{"compound": "Tl4ScIn3S8 (thallium scandium indium sulfide)", "space_group": "Cc", "system": "carriers: holes", "method": "DFT-HSE06", "m_h* in the lightest direction (HSE06) [m_e]": 1.32, "m_h* in the heaviest direction (HSE06) [m_e]": 1.60, "assured m*_DOS,h (HSE06) [m_e]": 1.18, "N_v*K* for holes (HSE06)": 0.7, "assured HSE06 complexity factor for holes": 0.7, "smallest HSE06-calculated vertical energy distance from the hole band to the next band near the VB edge [eV]": 0.03}